We ran ωB97M-V//ωB97X-D3(BJ) on the gas-phase abstraction Ta(CH3O)5 + F → Ta(CH3O)4(HCHO) + HF (remark: this method missed its lab check on activation energies; the saddle lies below the separated products) and found that its enthalpy of the doublet transition state relative to the separated reactants at 298 K is -193.8 kJ mol⁻¹.
When Li on Ga's site next to a vacancy of O in β-Ga2O3 (space group C2/m) (on the Ga site with 4 O neighbours at a mean 1.84 Å and the O site with 3 Ga neighbours at a mean 1.91 Å, net spin 1 μB at charge +1 and 0 μB at charge 0) is calculated with HSE06 + one-dimensional multiphonon theory (remark: the carrier changes its orbital on the way; other routes probably dominate; such values missed their lab check badly, and real capture can be far faster), the electron capture cross-section σn at 300 K via direct multiphonon emission, defect charge q = +1 before capture is 1.8e-21 cm², the electron capture cross-section σn at 150 K via direct multiphonon emission, defect charge q = +1 before capture is 1.3e-22 cm², the electron capture cross-section σn at 450 K via direct multiphonon emission, defect charge q = +1 before capture is 2e-20 cm², the Cn (300 K, direct multiphonon capture, defect charge q = +1 before capture) is 3.9e-14 cm³/s and the apparent activation energy for thermally activated electron capture, from σn(T) near 300 K, capture at charge +1 is 0.14 eV.
We ran CCSD(T)//ωB97X-D3(BJ) on the gas-phase dissociative ionization e⁻ + c-C4H3F5 → C4H2F5⁺ (SMILES FC1[CH]C(F)(F)C1(F)F) (rearranged) + H + 2 e⁻ (parent molecule: 1,1,2,2,3-pentafluorocyclobutane) and found that its thermochemical reaction threshold ΔE(0 K) is 12.58 eV.
We ran r2SCAN-D4/SMD//B3LYP-D4 on the cleavage of the Sc–O bond by aqueous OH⁻ in the ScF₂(H₂O)-OSc(OH)₂(H₂O) cluster model of Sc₂O₃ (3 extra explicit H2O, [etchant] = 1 M, hydrolysis pathway) (remark: this method missed its lab check; includes the metal's uptake of water; the metal may hold too few waters; forms with a further bridge, which can be much lower, were left out) and found that its TS Gibbs energy relative to the separated reactants at 25 °C (Sc-O breaks, H transfers) is -71.5 kJ mol⁻¹ and its Gibbs free energy of the product complex relative to the separated reactants at 25 °C is -82.2 kJ mol⁻¹.
We ran HSE06//r2SCAN+rVV10 on SnO₂(110) (rutile), originally bare, carrying 14.0 adsorbed H per nm² (1.29 nm² slab cell) (remark: a rebuilt layer, which a real surface needn't reach; electrons probably enter the slab's conduction band, so it's sensitive to the cell and method; sensitive to the slab's thickness) and found that its E_HOMO of the slab's top half (vs. vacuum level) is -4.86 eV and its conduction band minimum of the slab's upper half relative to vacuum is -2.82 eV.
When the Si_Y-Hᵢ associate in cubic Y₂O₃ (space group Ia3̄, cubic) (charge 0, C3 symmetry, atom: the defect's H, with 1 Si as neighbours) is calculated with r2SCAN (remark: the structure may be metastable in r2SCAN), the on-site force constant along the stiffest axis (all other atoms fixed) is 19.7 eV/Å², the on-site force constant along the intermediate principal axis (all other atoms fixed) is 2.98 eV/Å², the on-site IFC (softest axis, other atoms fixed) is 2.94 eV/Å² and the harmonic zero-point energy difference (H minus D) is 73 meV.
When a single H₂O (molecular or dissociated into 2 OH) in a-InGaO (In:Ga = 3:1) (at a site beside a void where it rests at charge 0 as two hydroxyls, with O bonded to Ga at 2.17 Å, In at 2.21 Å, In at 2.29 Å, and O bonded to In at 2.16 Å, In at 2.19 Å, In at 2.35 Å) is calculated with HSE06 (relaxed in HSE06) (remark: a learned potential made the glass; not checked against measurements, and a related check on crystals missed; one site in one model), the E(2 OH) − E(intact molecule) is -1.22 eV.
We ran rev-vdW-DF2 on an ordered monolayer of the phosphonic acid C8H19O3P (R-PO(OH)2 → RPO3H* + ½ H2, R = octyl) on bare NiAl(110) surface (3.46 molecules per square nanometre, with 2 in the computational cell) and found that its total number of gauche linkages in the tails is 0 per cell, its ⟨N_bonds⟩ (molecule–surface) is 2 per molecule and its bond length ⟨r(O_mol–Al_surf)⟩ is 1.90 Å.
We ran harmonic transition-state theory on r2SCAN+rVV10//rev-vdW-DF2 on N₂H₄* dissociation to NH₂NH* and H* on the PhEt-covered Mo(321) surface (1.2 PhEt/nm²) (1.67 nm² cell, PhEt: ethylbenzene) (remark: the same calculation in rev-vdW-DF2 missed its lab check on clean surfaces' barriers) and found that its log10 of the forward rate constant in s⁻¹ at 200 °C is 9.2, its log10 of the forward rate constant in s⁻¹ at 300 °C is 9.9, its log10 of the forward rate constant in s⁻¹ at 400 °C is 10.4 and its log10 of the site-normalized backward rate constant in s⁻¹ at unit coverages, 300 °C is -3.0.
We ran HSE06 on the Ge_Si-Hf_Si associate in low quartz (SiO₂) (charge -1, spin 1/2, about C1 symmetry, nucleus: O with 1 Si at 1.61 Å, 1 Ge at 1.96 Å and 1 Hf at 2.55 Å, 1.96 Å from the atom with the most spin) (remark: a lower, rearranged state exists) and found that its spin-up minus spin-down p occupation in the atom's PAW sphere is 0.117 electrons.
We ran RPBE on r2SCAN+rVV10 geometries on Ga adatom on a free-standing 1H-MoTe₂ monolayer with a V_Te2 column vacancy (top and bottom Te of the same column missing) (remark: not checked against measurements; leaving the opening costs more; at its deepest site the atom has taken the place of one Mo, which it pushed off) and found that its through-plane migration barrier across the sheet from the deepest site is 0.71 eV.
When the reaction P=O + HCl → P(Cl)-OH of one molecule with one P=O bond in borophosphosilicate glass with three B and two P to 14 Si (modelled as Si28B6P4O75) (lowest found in a search over such bonds) is calculated with PBE0-D3(BJ) on r2SCAN+rVV10 geometries (remark: barely checked against measurements; the glass is a bond-switching model; probably about 0.2 eV too low, to judge by coupled cluster on molecules; the molecule may have easier ways to react), the energy of the transition state with respect to the separated reactants (free molecule and glass) is 0.61 eV.